SnS-structured monolayer PbSnSeTe with Sn and Se uppermost and Pb and Te lowermost, initialized with a polar distortion and relaxed / DFT (PBEsol) (remark: not checked against measurements) / effective charge per metal atom averaged over the polar displacement: 4.9 e